Calculated properties

According to detailed balance with unit sticking on rev-vdW-DF2, Al(CH3CH(CH2)CH3)2(Me-amd) adsorbed on Al-terminated RuAl(100) (Me-amd: N,N'-dimethylacetamidinate) (remark: this method missed its lab check on binding energies) has a base-10 logarithm of the desorption rate constant in s⁻¹ at 200 °C of 2.0, a base-10 logarithm of the desorption rate constant in s⁻¹ at 300 °C of 5.4 and a base-10 logarithm of the desorption rate constant in s⁻¹ at 400 °C of 7.7. According to detailed balance with unit sticking on optB88-vdW//rev-vdW-DF2, Co(CH₂CHCH₂)(CO)₃ adsorbed on CoAl(110) exposing both Al and Co atoms (remark: the same calculation in rev-vdW-DF2 missed its lab check on binding energies) has a base-10 logarithm of the desorption rate constant in s⁻¹ at 200 °C of 12.0, a base-10 logarithm of the desorption rate constant in s⁻¹ at 300 °C of 13.0 and a base-10 logarithm of the desorption rate constant in s⁻¹ at 400 °C of 13.7. According to detailed balance with unit sticking on rev-vdW-DF2, AlH2(iPr-amd) adsorbed on Cu(111) (iPr-amd: N,N'-diisopropylacetamidinate) (remark: this method missed its lab check on binding energies; some starts fell apart, so it may be short-lived) has a base-10 logarithm of the desorption rate constant in s⁻¹ at 200 °C of -0.3, a base-10 logarithm of the desorption rate constant in s⁻¹ at 300 °C of 2.8 and a base-10 logarithm of the desorption rate constant in s⁻¹ at 400 °C of 5.0. According to detailed balance with unit sticking on r2SCAN+rVV10//rev-vdW-DF2, SiH3Cl adsorbed on Ir(111) (remark: the same calculation in rev-vdW-DF2 missed its lab check on binding energies; some starts fell apart, so it may be short-lived) has a base-10 logarithm of the desorption rate constant in s⁻¹ at 200 °C of 9.5, a base-10 logarithm of the desorption rate constant in s⁻¹ at 300 °C of 10.4 and a base-10 logarithm of the desorption rate constant in s⁻¹ at 400 °C of 11.0. At the detailed balance with unit sticking on optB88-vdW//rev-vdW-DF2 level, PF3 adsorbed on Si-terminated IrSi(011) (axes b < a < c) (remark: the same calculation in rev-vdW-DF2 missed its lab check on binding energies) shows a base-10 logarithm of the desorption rate constant in s⁻¹ at 200 °C of 4.1, a base-10 logarithm of the desorption rate constant in s⁻¹ at 300 °C of 6.3 and a base-10 logarithm of the desorption rate constant in s⁻¹ at 400 °C of 7.7. At the detailed balance with unit sticking on optB88-vdW//rev-vdW-DF2 level, Al(CH₃CH(CH₂)CH₃)Br₂ fragment on the aluminum-terminated Al₃Ta(110) surface (remark: the same calculation in rev-vdW-DF2 missed its lab check on binding energies) shows a base-10 logarithm of the desorption rate constant in s⁻¹ at 200 °C of -5.0, a base-10 logarithm of the desorption rate constant in s⁻¹ at 300 °C of -1.0 and a base-10 logarithm of the desorption rate constant in s⁻¹ at 400 °C of 1.8. According to detailed balance with unit sticking on optB88-vdW//rev-vdW-DF2, SiH₃N(CH₃)₂/HfSi(210) (Si termination, lattice parameters b < c < a) (remark: the same calculation in rev-vdW-DF2 missed its lab check on binding energies) has a base-10 logarithm of the desorption rate constant in s⁻¹ at 200 °C of 0.6, a base-10 logarithm of the desorption rate constant in s⁻¹ at 300 °C of 3.7 and a base-10 logarithm of the desorption rate constant in s⁻¹ at 400 °C of 5.9. At the detailed balance with unit sticking on rev-vdW-DF2 level, SiH2F2 adsorbed on Ni-terminated δ-Ni2Si(100) (axes b < a < c) (remark: this method missed its lab check on binding energies) shows a base-10 logarithm of the desorption rate constant in s⁻¹ at 200 °C of -1.9, a base-10 logarithm of the desorption rate constant in s⁻¹ at 300 °C of 1.3 and a base-10 logarithm of the desorption rate constant in s⁻¹ at 400 °C of 3.5. At the detailed balance with unit sticking on RPBE//rev-vdW-DF2 level, AlH(CH₃)₂ adsorbed on IrAl(110) exposing both Al and Ir atoms (remark: the same calculation in rev-vdW-DF2 missed its lab check on binding energies; a bond is so stretched that an adsorbate may be little more than its pieces) shows a base-10 logarithm of the desorption rate constant in s⁻¹ at 200 °C of -5.0, a base-10 logarithm of the desorption rate constant in s⁻¹ at 300 °C of -1.2 and a base-10 logarithm of the desorption rate constant in s⁻¹ at 400 °C of 1.4. At the detailed balance with unit sticking on rev-vdW-DF2 level, SiH3Cl adsorbed on Mo/Si-terminated tetragonal MoSi2(110) (remark: this method missed its lab check on binding energies) shows a base-10 logarithm of the desorption rate constant in s⁻¹ at 200 °C of -0.3, a base-10 logarithm of the desorption rate constant in s⁻¹ at 300 °C of 2.6 and a base-10 logarithm of the desorption rate constant in s⁻¹ at 400 °C of 4.6. According to detailed balance with unit sticking on optB88-vdW//rev-vdW-DF2, Cu(acac)2 adsorbed on Al-terminated θ-CuAl2(001) (acac: acetylacetonate) (remark: the same calculation in rev-vdW-DF2 missed its lab check on binding energies; a bond is so stretched that an adsorbate may be little more than its pieces) has a base-10 logarithm of the desorption rate constant in s⁻¹ at 200 °C of -30.6, a base-10 logarithm of the desorption rate constant in s⁻¹ at 300 °C of -21.8 and a base-10 logarithm of the desorption rate constant in s⁻¹ at 400 °C of -15.7. According to detailed balance with unit sticking on RPBE//rev-vdW-DF2, MoCl₃* on the Mo/N-terminated β-Mo₂N(001) surface (remark: the same calculation in rev-vdW-DF2 missed its lab check on binding energies; some starts fell apart, so it may be short-lived) has a base-10 logarithm of the desorption rate constant in s⁻¹ at 200 °C of -16.8, a base-10 logarithm of the desorption rate constant in s⁻¹ at 300 °C of -10.7 and a base-10 logarithm of the desorption rate constant in s⁻¹ at 400 °C of -6.4.